Computed values

1. Ru(0001) with O adatoms occupying one in four hcp hollows in a (2×2) array, reaction HfCl4 → HfCl3* + Cl* (dissociative adsorption), 1.01 nm² simulation cell: rev-vdW-DF2//r²SCAN+rVV10 (remark: not checked against measurements) adsorption energy before reaction, E(adsorbed) − E(separated) -2.29 eV, reaction energy from separated reactants to product -2.26 eV
2. β-Si₃N₄(0001) surface with 6.0 NH₂/nm² and 6.0 NH/nm², reaction Ru(dmbd)(CO)3 → Ru(dmbd)(CO)2* + CO (neutral ligand's displacement; dmbd = 2,3-dimethylbutadiene), 1.50 nm² simulation cell: rev-vdW-DF2//r²SCAN+rVV10 (remark: not checked against measurements) adsorption energy before reaction, E(adsorbed) − E(separated) -0.49 eV, net reaction energy including product desorption, from separated reactants to separated products 0.56 eV, energy of the adsorbed products relative to the separated reactants, before desorption 0.45 eV, desorption energy of the gaseous product 0.12 eV
3. amorphous SiO₂ with an OH coverage of 4.1 nm⁻², etch step (*O)2SiF2 + HF(g) → (*O)SiF3 + *OH (HF breaking the Si-O back bond, with a neighbouring group of the surface as the proton's relay; once the site has reacted with 1 HF), initial Si site coordination: 2 F at 1.57/1.58 Å + 2 O at 1.59/1.61 Å, A_cell = 1.45 nm²: r²SCAN+rVV10 (remark: not checked against measurements; one patch of a glass that a learned potential made; one site of one small amorphous model; the surface is metastable, as it has a lower form) E_ads of the reactant prior to reaction (more negative = stronger binding) -0.68 eV, reaction energy relative to the separated reactants -0.50 eV, minimum ΔE_rxn over the sites sampled (separated reactants → product) -0.69 eV
4. bare monoclinic HfO2(-111), ligand transfer O* + PCl3 → O-PCl2* + Cl*, which hands Cl to a top Hf atom (originally bonded to 6 O), 1.31 nm² cell: RPBE//r²SCAN+rVV10 (remark: not checked against measurements) E_ads of the reactant prior to reaction (more negative = stronger binding) 0.33 eV
5. Si(100)-(2×1) with OH-Si-Si-H dimers, all oriented the same way along the row, reaction O-H* + HfCl4 → O-HfCl3* + HCl (first ligand exchange), 1.18 nm² simulation cell: HSE06-D3(BJ)//r²SCAN+rVV10 (remark: not checked against measurements) adsorption energy before reaction, E(adsorbed) − E(separated) -1.36 eV, net reaction energy including product desorption, from separated reactants to separated products -0.61 eV, energy of the adsorbed products relative to the separated reactants, before desorption -0.85 eV, desorption energy of the gaseous product 0.25 eV
6. clean (0001) surface of the α polymorph of Al₂O₃, reaction HfCl4 → HfCl3* + Cl* (dissociative adsorption), 1.37 nm² simulation cell: rev-vdW-DF2//r²SCAN+rVV10 (remark: not checked against measurements) adsorption energy before reaction, E(adsorbed) − E(separated) -3.94 eV, reaction energy from separated reactants to product -3.74 eV, best-site reaction energy, separated reactants to product (best of the sites found) -4.07 eV
7. (2×1) phase of Cl-covered Si(001), reaction SiH4(g) + Cl* → H* + SiH3Cl(g) (exchange with a surface group; the two bonds swap partners) at a surface Ge atom next to Ge, 2.36 nm² simulation cell: HSE06-D3(BJ)//r²SCAN+rVV10 (remark: not checked against measurements) adsorption energy before reaction, E(adsorbed) − E(separated) -0.18 eV
8. clean anatase TiO₂(101), ligand transfer O* + SF4 → O-SF3* + F*, which hands F to a top Ti atom (originally bonded to 5 O), in-plane supercell area: 1.55 nm2: HSE06-D3(BJ)//r²SCAN+rVV10 (remark: not checked against measurements; a ligand has nearly transferred in the adsorbed state) E_ads of the reactant prior to reaction (more negative = stronger binding) -0.95 eV